First-principles data

## Cu2O(100) model of Cu native oxide with 5.6 bridging OH nm⁻² compared with amorphous SiO2 with 4.1 OH nm⁻², initial uptake of MoCl5 after the inhibitor bis(dimethylamino)dimethylsilane (100 Pa; a full layer wherever it stays), p_precursor = 10 Pa
transition-state theory on rev-vdW-DF2//r²SCAN+rVV10 (no better than guessing on published processes) results
remark: this method missed its lab check on sticking probabilities; first steps on ideal surfaces, not a film's selectivity; one patch of a glass that a learned potential made; the slab has a lower form; this approach missed its lab check on selectivity; uptake on oxidised Cu may be too high
orders of magnitude in uptake-rate ratio, oxidized Cu over SiO2, at 250 °C: 9.2